Relaxed structures from a DFT study of a Ga dangling bond (backed by three As) near the interface of HfO2 on GaAs(110)

They can include metastable forms and reference structures, such as a clean host or a free molecule. Learned potentials proposed many of the starting structures, and made any amorphous part.

A reaction's end (As48Ga48H5Hf39O79, net moment 1 μB), relaxed in r2SCAN:
219
Lattice="11.3358 0 0 0 12.0234 0 -0.0142 0.5917 27.5038" pbc="T T T"
Ga 8.21 2.278 0.118
As 1.255 0.119 0.285
As 6.899 4.383 0.29
Ga 2.839 2.059 0.427
As 1.324 4.047 0.434
Ga 8.69 10.39 0.484
Ga 8.498 6.176 0.634
As 7.341 8.332 0.638
Ga 2.657 10.165 0.573
As 1.29 8.093 0.718
Ga 2.62 6.038 0.802
Ga 5.849 0.191 2.19
As 9.816 2.183 2.188
Ga 0.022 0.238 2.375
As 4.306 2.124 2.403
Ga 5.662 4.181 2.411
As 4.317 10.246 2.355
Ga 11.308 4.091 2.456
As 4.321 6.212 2.493
Ga 5.7 8.242 2.482
As 9.964 10.261 2.546
As 9.955 6.145 2.557
Ga 11.251 8.209 2.694
As 7.085 0.169 4.337
Ga 8.517 2.158 4.296
As 1.443 0.215 4.378
Ga 2.926 2.162 4.426
As 1.47 4.152 4.398
As 7.085 4.15 4.41
Ga 2.874 10.239 4.379
Ga 2.856 6.187 4.473
Ga 8.48 6.154 4.498
As 1.473 8.21 4.541
As 7.112 8.193 4.466
Ga 8.501 10.22 4.492
As 9.933 2.175 6.322
Ga 0.029 0.184 6.385
Ga 5.695 0.17 6.358
Ga 0.036 4.164 6.386
Ga 5.688 4.168 6.43
Ga 5.677 8.194 6.436
As 4.266 10.2 6.396
As 4.285 2.166 6.45
As 4.281 6.177 6.465
As 9.952 6.172 6.452
Ga 0.026 8.188 6.517
As 9.956 10.195 6.465
Ga 8.52 2.179 8.342
As 7.129 12.176 8.344
Ga 2.857 2.155 8.442
As 1.46 4.172 8.374
As 7.101 4.174 8.428
Ga 8.526 6.171 8.446
As 7.116 8.185 8.413
Ga 2.846 10.198 8.404
As 1.428 12.192 8.388
Ga 2.871 6.172 8.478
As 1.455 8.17 8.5
Ga 8.552 10.178 8.476
As 9.972 2.188 10.316
Ga 5.7 12.179 10.324
As 4.267 2.143 10.445
Ga 0.062 4.177 10.359
Ga 5.664 4.151 10.432
As 9.935 6.159 10.449
Ga 5.657 8.201 10.367
As 4.235 10.192 10.409
Ga 0.038 12.204 10.409
As 4.275 6.177 10.497
Ga 0.05 8.135 10.516
As 10.001 10.156 10.475
As 7.288 12.182 12.208
Ga 8.588 2.235 12.319
As 1.517 4.139 12.325
As 7.066 4.139 12.441
Ga 8.401 6.163 12.371
As 7.068 8.216 12.354
Ga 2.72 10.224 12.376
As 1.367 12.22 12.445
Ga 2.916 2.095 12.518
Ga 8.601 10.141 12.489
Ga 2.929 6.124 12.59
As 1.447 8.113 12.553
Ga 5.683 12.113 13.934
Ga 5.403 8.247 14.131
As 10.171 2.165 14.221
Ga -0.004 4.388 14.182
As 4.08 10.282 14.348
As 9.691 6.178 14.424
Ga 11.161 8.164 14.418
As 4.319 2.058 14.544
Ga 5.7 4.146 14.504
As 4.254 6.159 14.71
As 9.828 10.182 14.652
Ga 0.156 12.066 14.707
H 9.15 2.241 15.348
O 1.157 5.044 15.441
H 7.522 8.804 15.58
O 6.48 11.669 15.595
O 6.587 8.572 15.731
O 6.997 4.162 15.974
H 6.59 7.766 16.303
O 0.402 8.02 16.329
Hf 4.318 11.958 16.602
O 11.258 0.802 16.718
Hf 8.34 5.6 16.744
Hf 1.541 6.258 16.833
O 8.677 7.915 17.224
O 9.015 3.813 17.334
O 6.517 6.444 17.334
Hf 10.254 9.107 17.33
O 5.827 1.228 17.443
Hf 7.184 11.637 17.407
O 3.063 1.229 17.484
O 2.711 10.782 17.5
Hf 6.917 2.884 17.64
O 3.246 7.512 17.635
Hf 10.374 2.348 17.741
O 2.886 4.955 17.737
O 8.5 1.321 17.813
O 5.332 10.547 17.768
O 8.934 10.67 17.816
O 5.096 3.831 17.862
O 0.191 5.547 18.046
Hf 4.638 5.972 18.031
Hf 1.267 12.234 18.092
O 1.088 2.507 18.279
Hf 3.204 3.051 18.411
Hf 3.681 9.333 18.486
O 0.034 10.456 18.684
O 8.677 5.958 18.761
Hf 7.43 7.6 18.978
O 10.614 7.966 19.066
O 5.296 7.773 19.245
O 10.812 0.982 19.266
O 7.203 11.794 19.515
Hf 9.29 11.74 19.601
O 7.145 3.255 19.678
O 10.421 3.514 19.732
Hf 10.53 5.955 19.661
O 2.128 9.104 19.87
O 7.705 9.295 19.926
O 1.932 0.685 20.018
O 4.347 2.16 20.049
O 4.937 5.255 19.983
O 2.272 3.779 20.09
O 4.201 10.371 20.234
Hf 0.136 9.192 20.386
Hf 0.729 2.435 20.482
Hf 6.266 10.486 20.691
O 7.239 6.845 20.86
O 8.877 1.275 21.009
Hf 8.766 3.421 20.959
Hf 5.525 3.47 20.987
O 0.653 6.398 21.054
O 10.099 10.636 21.094
O 9.386 5.322 21.25
Hf 3.488 0.612 21.262
Hf 5.247 6.801 21.294
O 3.275 7.087 21.441
Hf 2.251 5.19 21.581
O 5.415 12.113 21.643
O 10.035 8.064 21.696
Hf 3.109 9.181 21.749
O 5.28 8.832 21.899
O 0.149 1.305 22.123
O 0.883 3.726 22.15
O 7.207 4.356 22.146
O 1.125 8.941 22.242
O 4.114 4.324 22.256
O 7.514 10.863 22.379
O 2.885 1.901 22.589
Hf 8.167 6.283 22.613
O 3.043 11.076 22.582
O 5.915 2.331 22.724
Hf 9.182 9.597 22.754
Hf 9.65 0.911 22.88
O 9.318 3.015 22.88
Hf 0.189 7.272 23.079
O 5.863 6.519 23.21
O 1.774 5.925 23.401
O 7.732 8.283 23.364
Hf 6.245 12.29 23.436
O 9.985 6.071 23.638
Hf 0.919 2.441 23.78
O 10.02 11.159 23.81
Hf 5.789 8.667 23.936
O 3.522 8.82 23.941
Hf 4.212 3.065 23.974
Hf 7.59 3.199 24.033
O 7.899 1.156 24.072
O 10.246 8.62 24.195
O 5.515 10.619 24.324
O 4.57 0.977 24.506
O 7.803 5.344 24.51
O 10.688 1.466 24.645
Hf 3.392 11.406 24.571
O 1.704 12.473 24.669
O 3.998 5.058 24.802
O 2.415 3.235 24.852
O 0.171 4.239 24.91
O 5.909 3.547 25.033
Hf 5.807 5.699 25.224
O 0.871 7.296 25.183
Hf 2.024 5.271 25.304
O 0.96 9.896 25.329
Hf 9.807 5.106 25.398
Hf 11.293 11.689 25.408
O 5.663 7.639 25.586
Hf 2.547 8.552 25.671
O 8.81 3.385 25.798
Hf 10.729 8.593 26.099
O 3.416 10.324 26.315
O 3.106 6.783 26.428
O 9.738 6.803 26.579
O 10.009 10.45 26.609
H 3.885 2.636 26.781
H 6.433 8.895 26.942
As 7.034 0.716 27.491

A reaction's end (As48Ga48H5Hf39O79, net moment 1 μB), relaxed in r2SCAN:
219
Lattice="11.3358 0 0 0 12.0234 0 -0.0142 0.5917 27.5038" pbc="T T T"
Ga 8.211 2.272 0.115
As 1.265 0.109 0.29
As 6.901 4.377 0.287
Ga 2.855 2.046 0.43
As 1.345 4.035 0.441
Ga 8.697 10.379 0.494
Ga 8.508 6.162 0.64
As 7.351 8.319 0.644
Ga 2.666 10.154 0.577
As 1.298 8.082 0.72
Ga 2.633 6.03 0.806
Ga 5.864 0.179 2.2
As 9.829 2.173 2.189
Ga 0.035 0.228 2.381
As 4.322 2.112 2.407
Ga 5.675 4.17 2.414
As 4.331 10.234 2.358
Ga 11.326 4.078 2.459
As 4.335 6.202 2.498
Ga 5.715 8.231 2.492
As 9.971 6.132 2.558
As 9.978 10.25 2.553
Ga 11.265 8.197 2.7
As 7.105 0.157 4.345
Ga 8.537 2.146 4.301
As 1.462 0.201 4.383
Ga 2.945 2.149 4.43
As 1.489 4.138 4.403
As 7.104 4.138 4.412
Ga 2.894 10.226 4.386
Ga 8.5 6.141 4.503
Ga 2.875 6.174 4.482
As 1.492 8.197 4.545
As 7.131 8.18 4.476
Ga 8.52 10.207 4.502
As 9.957 2.16 6.327
Ga 0.052 0.168 6.392
Ga 5.72 0.154 6.367
Ga 0.06 4.15 6.394
Ga 5.711 4.153 6.434
As 4.29 10.184 6.403
As 4.308 2.151 6.453
As 4.303 6.162 6.475
As 9.976 6.158 6.455
Ga 0.05 8.173 6.524
Ga 5.701 8.178 6.451
As 9.979 10.179 6.473
Ga 2.882 2.137 8.445
Ga 8.55 2.161 8.351
As 1.488 4.155 8.382
As 7.13 4.157 8.429
As 7.143 8.166 8.43
Ga 2.873 10.18 8.413
As 1.455 12.174 8.394
As 7.158 12.158 8.352
Ga 2.9 6.156 8.493
Ga 8.556 6.153 8.451
As 1.482 8.152 8.507
Ga 8.579 10.158 8.487
As 10.004 2.166 10.329
Ga 5.731 12.159 10.332
As 4.3 2.125 10.442
Ga 5.694 4.134 10.429
Ga 0.1 4.154 10.375
Ga 5.693 8.183 10.395
As 4.269 10.171 10.416
Ga 0.065 12.177 10.416
As 9.967 6.133 10.453
As 4.308 6.16 10.514
Ga 0.081 8.11 10.525
As 10.029 10.13 10.488
As 7.317 12.156 12.217
Ga 8.616 2.212 12.329
As 1.562 4.114 12.343
As 7.096 4.117 12.434
Ga 8.428 6.148 12.369
As 7.096 8.197 12.388
Ga 2.76 10.187 12.385
As 1.411 12.188 12.442
Ga 2.957 2.057 12.512
Ga 8.639 10.12 12.51
Ga 2.972 6.105 12.618
As 1.48 8.082 12.564
Ga 5.73 12.034 13.958
As 10.207 2.165 14.229
Ga 0.02 4.394 14.182
Ga 5.497 8.182 14.238
As 9.706 6.174 14.423
Ga 11.181 8.162 14.42
As 4.105 10.218 14.372
As 4.365 1.996 14.539
Ga 5.72 4.101 14.485
As 9.901 10.202 14.653
Ga 0.21 12.078 14.69
As 4.306 6.113 14.751
H 9.188 2.224 15.361
O 1.184 5.072 15.428
H 6.731 9.826 15.578
O 6.607 11.481 15.578
O 6.641 8.841 15.745
O 7.002 4.129 15.947
H 7.508 8.485 16.097
O 0.383 8.023 16.345
Hf 4.26 11.948 16.597
O 11.223 0.803 16.73
Hf 8.31 5.603 16.728
Hf 1.519 6.265 16.85
O 8.613 7.948 17.153
O 5.829 1.231 17.324
O 8.988 3.823 17.347
Hf 10.233 9.13 17.318
O 6.508 6.348 17.385
O 3.037 1.225 17.486
O 2.673 10.776 17.497
Hf 7.166 11.672 17.453
Hf 6.896 2.901 17.624
O 3.212 7.514 17.615
Hf 10.35 2.357 17.747
O 2.858 4.951 17.748
O 8.471 1.337 17.832
O 5.066 3.806 17.85
O 5.291 10.59 17.786
O 8.915 10.688 17.821
O 0.169 5.527 18.044
Hf 4.617 5.971 18.006
Hf 1.233 12.235 18.092
O 1.063 2.507 18.28
Hf 3.176 3.052 18.414
Hf 3.651 9.326 18.481
O 8.684 5.999 18.73
O 0.01 10.453 18.683
Hf 7.378 7.587 18.94
O 10.578 7.969 19.044
O 5.249 7.764 19.229
O 10.79 0.981 19.273
O 7.185 11.809 19.542
Hf 9.277 11.74 19.618
O 7.124 3.256 19.675
O 10.399 3.508 19.735
Hf 10.507 5.957 19.652
O 2.103 9.09 19.862
O 7.647 9.296 19.872
O 1.909 0.684 20.019
O 4.33 2.148 20.041
O 4.909 5.244 19.974
O 2.252 3.769 20.098
O 4.17 10.363 20.235
Hf 0.112 9.176 20.379
Hf 0.707 2.431 20.488
Hf 6.238 10.472 20.69
O 7.212 6.847 20.837
O 8.864 1.271 21.023
Hf 8.742 3.415 20.959
Hf 5.503 3.466 20.976
O 0.634 6.405 21.046
O 10.08 10.621 21.095
O 9.357 5.32 21.231
Hf 3.465 0.607 21.262
Hf 5.222 6.788 21.281
O 3.253 7.083 21.441
Hf 2.231 5.189 21.578
O 5.391 12.107 21.64
O 10.01 8.059 21.694
Hf 3.087 9.175 21.746
O 5.261 8.824 21.889
O 0.133 1.301 22.131
O 7.185 4.355 22.14
O 0.862 3.725 22.153
O 1.101 8.938 22.236
O 4.094 4.322 22.251
O 7.492 10.846 22.375
O 2.867 1.9 22.588
Hf 8.144 6.285 22.595
O 3.022 11.07 22.583
O 5.898 2.329 22.72
Hf 9.169 9.594 22.762
Hf 9.635 0.916 22.896
O 9.301 3.02 22.883
Hf 0.172 7.268 23.078
O 5.845 6.517 23.199
O 1.753 5.919 23.397
O 7.718 8.278 23.36
Hf 6.227 12.286 23.428
O 9.965 6.065 23.622
Hf 0.905 2.441 23.784
O 10.005 11.158 23.817
Hf 5.773 8.663 23.925
O 3.506 8.812 23.934
Hf 4.197 3.064 23.969
Hf 7.568 3.199 24.027
O 7.878 1.155 24.07
O 10.233 8.613 24.2
O 5.496 10.615 24.316
O 4.556 0.974 24.501
O 7.782 5.345 24.499
Hf 3.378 11.402 24.569
O 10.677 1.465 24.655
O 1.692 12.473 24.67
O 3.982 5.059 24.791
O 2.402 3.233 24.855
O 0.156 4.24 24.916
O 5.89 3.547 25.032
Hf 5.791 5.7 25.218
O 0.865 7.292 25.182
Hf 2.012 5.269 25.305
O 0.955 9.892 25.329
Hf 9.785 5.103 25.384
Hf 11.287 11.684 25.413
O 5.651 7.64 25.578
Hf 2.543 8.546 25.67
O 8.792 3.383 25.789
Hf 10.727 8.586 26.103
O 3.414 10.318 26.312
O 3.103 6.777 26.427
O 9.737 6.792 26.575
O 10.011 10.443 26.615
H 3.893 2.619 26.778
H 6.441 8.877 26.948
As 7.043 0.704 27.499

A reaction's end (As48Ga48H5Hf39O79, net moment 1 μB), relaxed in r2SCAN:
219
Lattice="11.3358 0 0 0 12.0234 0 -0.0142 0.5917 27.5038" pbc="T T T"
As 7.054 0.127 0.017
Ga 8.206 2.288 0.099
As 1.264 0.124 0.3
As 6.905 4.396 0.287
Ga 2.857 2.058 0.44
As 1.359 4.052 0.458
Ga 8.701 10.396 0.492
Ga 8.52 6.174 0.642
Ga 2.667 10.168 0.583
As 1.29 8.105 0.725
As 7.356 8.329 0.657
Ga 2.634 6.059 0.812
Ga 5.872 0.197 2.225
As 9.838 2.19 2.196
Ga 0.045 0.244 2.406
As 4.329 2.129 2.424
Ga 5.686 4.188 2.423
As 4.335 10.252 2.376
Ga 0.004 4.091 2.472
As 4.345 6.223 2.509
Ga 5.728 8.252 2.517
As 9.983 6.148 2.566
As 9.985 10.265 2.562
Ga 11.278 8.215 2.713
Ga 8.553 2.167 4.308
As 1.471 0.219 4.433
As 7.119 0.178 4.376
As 1.506 4.159 4.423
As 7.114 4.156 4.433
Ga 2.909 10.247 4.412
Ga 2.96 2.166 4.456
Ga 2.897 6.195 4.503
Ga 8.511 6.161 4.506
As 7.144 8.205 4.51
Ga 8.537 10.231 4.518
As 1.506 8.216 4.565
As 9.976 2.185 6.34
Ga 5.745 0.176 6.408
Ga 0.08 4.176 6.413
As 4.308 10.212 6.437
Ga 0.07 0.194 6.464
As 4.327 2.169 6.487
Ga 5.735 4.172 6.468
As 4.331 6.186 6.504
As 9.987 6.182 6.46
Ga 0.067 8.195 6.543
Ga 5.726 8.208 6.5
As 9.996 10.203 6.499
Ga 8.578 2.183 8.358
As 1.524 4.184 8.398
Ga 2.897 10.212 8.449
As 7.177 12.184 8.41
Ga 2.911 2.162 8.486
As 7.148 4.178 8.478
Ga 2.931 6.189 8.522
Ga 8.57 6.184 8.451
As 1.512 8.183 8.522
As 7.155 8.201 8.503
Ga 8.607 10.187 8.516
As 1.473 12.203 8.499
As 10.053 2.191 10.325
Ga 0.149 4.185 10.39
As 10.022 6.167 10.419
Ga 5.743 12.18 10.399
As 4.311 2.147 10.502
Ga 5.695 4.172 10.485
Ga 5.71 8.231 10.494
As 4.268 10.212 10.471
As 10.078 10.154 10.518
As 4.326 6.202 10.561
Ga 0.142 8.138 10.551
Ga 0.105 12.203 10.563
Ga 8.554 2.251 12.214
Ga 8.47 6.204 12.29
As 7.325 12.17 12.286
As 1.612 4.152 12.366
As 7.119 4.18 12.473
As 7.123 8.232 12.493
Ga 8.66 10.135 12.499
Ga 2.837 10.209 12.5
Ga 3.007 2.113 12.608
As 1.557 8.102 12.598
Ga 3.072 6.118 12.719
As 1.447 12.219 12.671
Ga 5.803 12.103 14.104
As 10.025 2.28 14.152
Ga 0.04 4.365 14.18
As 9.782 6.24 14.303
Ga 11.253 8.233 14.418
As 4.227 10.249 14.444
Ga 5.674 8.273 14.511
As 4.426 2.054 14.609
Ga 5.875 4.082 14.632
Ga 11.179 12.232 14.649
As 9.848 10.194 14.685
As 4.462 6.129 14.833
H 7.868 6.407 14.982
H 8.988 2.329 15.249
O 1.155 5.012 15.443
O 6.503 11.734 15.868
O 7.179 3.868 16.132
O 6.754 8.869 16.055
H 7.554 8.297 16.173
O 0.438 8.023 16.309
O 0.07 0.781 16.513
Hf 8.436 5.485 16.653
Hf 4.31 11.963 16.71
O 9.815 4.091 16.837
Hf 1.579 6.237 16.833
O 8.741 7.797 17.174
Hf 7.09 10.549 17.298
O 2.927 1.213 17.404
O 6.519 6.2 17.407
Hf 10.325 9.057 17.356
O 2.625 10.75 17.477
Hf 10.494 2.449 17.599
O 3.18 7.469 17.554
O 5.51 1.198 17.663
O 2.875 4.878 17.679
Hf 6.749 2.632 17.764
O 5.117 10.375 17.793
O 9.065 10.693 17.758
O 5.061 3.816 17.876
O 8.647 1.671 18.011
Hf 4.614 5.902 17.993
Hf 1.235 12.192 18.086
O 0.386 5.69 18.221
O 1.096 2.557 18.258
Hf 3.206 2.999 18.399
Hf 3.507 9.245 18.468
O 0.15 10.358 18.588
O 8.72 5.781 18.699
Hf 7.361 7.372 18.839
O 10.493 7.99 19.124
O 10.873 0.961 19.185
O 5.158 7.624 19.209
O 7.241 9.295 19.217
O 7.115 11.738 19.25
Hf 9.126 11.998 19.423
O 7.056 3.233 19.721
O 10.402 3.556 19.703
Hf 10.525 5.97 19.692
O 2.049 9.032 19.9
O 1.942 0.707 19.987
O 4.865 5.209 20.029
O 4.299 2.172 20.082
O 2.255 3.789 20.081
O 4.096 10.358 20.21
Hf 0.7 2.463 20.425
Hf 0.044 9.266 20.388
Hf 6.161 10.492 20.528
O 7.239 6.952 20.824
Hf 8.72 3.465 20.911
O 9.922 10.682 20.926
O 8.799 1.328 20.981
Hf 5.463 3.479 21.033
O 0.606 6.405 21.129
Hf 5.209 6.825 21.22
Hf 3.445 0.626 21.266
O 9.337 5.356 21.258
O 3.249 7.091 21.486
O 5.401 12.137 21.514
Hf 2.233 5.187 21.589
O 9.994 8.123 21.693
Hf 3.058 9.185 21.745
O 5.252 8.856 21.836
O 0.142 1.311 22.069
O 0.859 3.731 22.139
O 7.163 4.376 22.134
O 1.057 9.006 22.247
O 7.432 10.791 22.209
O 4.045 4.29 22.322
O 2.851 1.891 22.629
Hf 8.124 6.312 22.603
O 3.046 11.084 22.584
O 5.888 2.32 22.739
Hf 9.145 9.642 22.72
Hf 9.654 0.945 22.818
O 9.286 3.035 22.837
Hf 0.169 7.3 23.078
O 5.846 6.537 23.168
Hf 6.227 12.27 23.327
O 1.754 5.939 23.418
O 7.716 8.313 23.354
O 9.949 6.117 23.631
O 10.012 11.186 23.747
Hf 0.924 2.448 23.75
Hf 5.765 8.67 23.882
O 3.496 8.841 23.934
O 7.878 1.122 23.994
Hf 4.189 3.051 24.02
Hf 7.565 3.183 24.006
O 10.203 8.657 24.197
O 5.519 10.624 24.272
O 4.588 0.959 24.485
O 7.78 5.343 24.486
O 10.681 1.479 24.597
Hf 3.396 11.406 24.569
O 1.699 12.469 24.675
O 3.98 5.056 24.84
O 2.381 3.24 24.877
O 0.145 4.265 24.911
O 5.905 3.558 25.032
Hf 5.794 5.716 25.192
O 0.848 7.324 25.185
Hf 2.001 5.283 25.308
O 0.941 9.913 25.333
Hf 9.772 5.117 25.372
Hf 11.277 11.704 25.381
O 5.66 7.657 25.55
Hf 2.53 8.567 25.667
O 8.786 3.376 25.771
Hf 10.705 8.609 26.081
O 3.415 10.33 26.318
O 3.088 6.807 26.431
O 9.731 6.802 26.573
O 9.996 10.482 26.596
H 3.902 2.621 26.789
H 6.437 8.869 26.967

A reaction's end (As48Ga48H5Hf39O79, net moment 1 μB), relaxed in HSE06:
219
Lattice="11.3358 0 0 0 12.0234 0 -0.0142 0.5917 27.5038" pbc="T T T"
Ga 8.211 2.269 0.113
As 1.262 0.104 0.291
As 6.904 4.375 0.286
Ga 2.854 2.039 0.428
As 1.349 4.029 0.443
Ga 8.697 10.373 0.485
Ga 8.514 6.157 0.641
As 7.349 8.31 0.643
Ga 2.666 10.152 0.575
As 1.297 8.078 0.723
Ga 2.636 6.026 0.803
Ga 5.866 0.174 2.197
As 9.824 2.168 2.183
Ga 0.029 0.223 2.38
As 4.323 2.105 2.404
Ga 5.674 4.164 2.411
As 4.33 10.23 2.358
Ga 11.326 4.07 2.459
As 4.336 6.198 2.498
Ga 5.715 8.226 2.491
As 9.973 10.244 2.55
As 9.975 6.125 2.561
Ga 11.263 8.193 2.705
As 7.104 0.151 4.343
Ga 8.536 2.141 4.298
As 1.46 0.196 4.38
Ga 2.945 2.142 4.428
As 1.489 4.131 4.401
As 7.102 4.132 4.41
Ga 2.894 10.222 4.383
Ga 8.499 6.134 4.502
Ga 2.875 6.167 4.48
As 1.494 8.193 4.545
As 7.131 8.174 4.474
Ga 8.518 10.202 4.503
As 9.956 2.156 6.324
Ga 5.719 0.149 6.366
Ga 0.05 0.164 6.39
Ga 0.06 4.144 6.392
Ga 5.711 4.148 6.432
Ga 5.701 8.172 6.449
As 4.29 10.179 6.401
As 4.308 2.145 6.452
As 4.303 6.156 6.473
As 9.976 6.152 6.454
Ga 0.051 8.168 6.524
As 9.979 10.173 6.472
Ga 8.549 2.157 8.348
Ga 2.882 2.133 8.445
As 1.49 4.151 8.38
As 7.129 4.153 8.428
Ga 8.557 6.148 8.45
As 7.144 8.161 8.427
Ga 2.874 10.175 8.411
As 1.455 12.169 8.391
As 7.159 12.153 8.35
Ga 2.902 6.151 8.493
As 1.484 8.147 8.507
Ga 8.579 10.153 8.487
As 10.004 2.164 10.324
Ga 5.732 12.154 10.332
As 4.302 2.121 10.442
Ga 5.695 4.131 10.43
Ga 0.102 4.151 10.374
Ga 5.695 8.18 10.391
As 4.269 10.168 10.416
Ga 0.061 12.173 10.408
As 9.968 6.129 10.452
As 4.31 6.157 10.515
Ga 0.084 8.105 10.525
As 10.03 10.124 10.486
As 7.327 12.152 12.21
Ga 8.621 2.212 12.328
As 1.567 4.112 12.34
As 7.096 4.113 12.438
Ga 8.428 6.145 12.367
As 7.097 8.194 12.385
Ga 2.759 10.183 12.382
As 1.414 12.187 12.429
Ga 2.959 2.054 12.512
Ga 8.643 10.114 12.509
Ga 2.977 6.104 12.62
As 1.481 8.078 12.565
Ga 5.739 12.033 13.953
As 10.217 2.165 14.221
Ga 0.03 4.396 14.184
Ga 5.497 8.186 14.235
As 9.711 6.173 14.418
Ga 11.186 8.161 14.424
As 4.108 10.226 14.364
As 4.373 1.99 14.533
Ga 5.722 4.1 14.492
As 9.911 10.205 14.647
Ga 0.224 12.077 14.67
As 4.307 6.115 14.751
H 9.202 2.224 15.354
O 1.176 5.079 15.437
H 6.721 9.835 15.575
O 6.58 11.48 15.59
O 6.648 8.851 15.728
O 6.994 4.13 15.96
H 7.508 8.502 16.095
O 0.38 8.028 16.345
Hf 4.26 11.954 16.597
O 11.226 0.824 16.736
Hf 8.306 5.599 16.728
Hf 1.526 6.272 16.852
O 8.604 7.956 17.15
O 5.832 1.231 17.329
O 8.978 3.818 17.35
Hf 10.227 9.134 17.321
O 6.512 6.344 17.397
O 3.038 1.236 17.485
O 2.677 10.789 17.5
Hf 7.161 11.67 17.459
Hf 6.894 2.9 17.636
O 3.215 7.516 17.622
O 2.866 4.953 17.741
O 8.471 1.335 17.84
Hf 10.349 2.358 17.754
O 5.284 10.595 17.786
O 8.912 10.69 17.825
O 5.068 3.809 17.868
Hf 4.618 5.97 18.011
O 0.185 5.548 18.059
Hf 1.235 12.252 18.091
O 1.064 2.511 18.29
Hf 3.173 3.058 18.419
Hf 3.647 9.334 18.481
O 8.694 6.004 18.718
O 0.003 10.461 18.681
Hf 7.382 7.584 18.935
O 10.576 7.98 19.049
O 5.25 7.756 19.23
O 10.796 0.989 19.275
O 7.19 11.805 19.543
Hf 9.278 11.753 19.614
O 7.122 3.254 19.684
O 10.399 3.513 19.738
Hf 10.51 5.965 19.656
O 2.101 9.105 19.866
O 7.625 9.293 19.867
O 1.914 0.699 20.02
O 4.898 5.249 19.986
O 4.325 2.158 20.051
O 2.248 3.781 20.097
O 4.176 10.354 20.233
Hf 0.108 9.189 20.379
Hf 0.708 2.439 20.487
Hf 6.236 10.474 20.694
O 7.212 6.844 20.834
O 8.871 1.276 21.027
Hf 8.742 3.419 20.961
Hf 5.499 3.475 20.984
O 0.632 6.398 21.056
O 10.07 10.624 21.09
O 9.348 5.325 21.227
Hf 3.465 0.617 21.268
Hf 5.225 6.807 21.269
O 3.256 7.088 21.447
Hf 2.236 5.189 21.588
O 5.388 12.11 21.639
O 10.02 8.073 21.692
Hf 3.082 9.179 21.747
O 5.254 8.831 21.894
O 0.133 1.313 22.131
O 7.184 4.35 22.14
O 0.877 3.722 22.158
O 1.1 8.939 22.231
O 4.089 4.312 22.26
O 7.484 10.843 22.377
O 2.866 1.898 22.603
Hf 8.136 6.284 22.596
O 3.022 11.076 22.574
O 5.895 2.331 22.728
Hf 9.169 9.599 22.761
Hf 9.639 0.928 22.901
O 9.292 3.023 22.885
Hf 0.167 7.27 23.073
O 5.848 6.527 23.192
O 1.751 5.929 23.399
O 7.718 8.281 23.352
Hf 6.226 12.289 23.426
O 9.955 6.075 23.622
Hf 0.92 2.433 23.782
O 10.002 11.165 23.812
Hf 5.776 8.667 23.922
O 3.503 8.847 23.945
Hf 4.196 3.059 23.978
Hf 7.565 3.2 24.03
O 7.878 1.158 24.064
O 10.231 8.618 24.196
O 5.5 10.619 24.316
O 4.559 0.966 24.497
O 7.779 5.341 24.494
Hf 3.386 11.389 24.564
O 10.688 1.463 24.651
O 1.694 12.456 24.672
O 3.981 5.057 24.794
O 2.401 3.238 24.859
O 0.158 4.251 24.918
O 5.89 3.555 25.032
Hf 5.788 5.7 25.209
O 0.86 7.298 25.18
Hf 2.008 5.27 25.302
O 0.945 9.886 25.34
Hf 9.784 5.107 25.378
Hf 11.289 11.681 25.411
O 5.658 7.64 25.569
Hf 2.533 8.548 25.677
O 8.791 3.39 25.791
Hf 10.724 8.584 26.098
O 3.405 10.318 26.312
O 3.095 6.779 26.423
O 9.735 6.789 26.575
O 10.007 10.441 26.61
H 3.899 2.606 26.776
H 6.445 8.842 26.945
As 7.042 0.7 27.499
